We ran HSE06 hybrid DFT on the LaN2(010) surface in C2/c (4.1 Å film) and found that its work function is 2.30 eV.
We ran PET-MAD-S 1.6 (machine-learned potential) on SrBa2S3 in P-3m1 and found that its polycrystalline shear modulus in the Voigt-Reuss-Hill approximation is 29.32 GPa, its polycrystalline Young's modulus (Hill) is 72.95 GPa, its elastic constant C11 is 83.59 GPa, its elastic constant C12 is 25.82 GPa, its elastic constant C13 is 32.42 GPa and its elastic constant C33 is 78.91 GPa.